Calculated properties

Q: What does DFT-HSE06 give for an interstitial fluorine atom (F_i) in Ge4SeS3 (P-1) (chemically ordered alloy)?
A: The shortest F–Ge separation, defect charge +1 is 1.74 angstrom and the shortest F–Ge separation, defect charge -1 is 2.06 angstrom.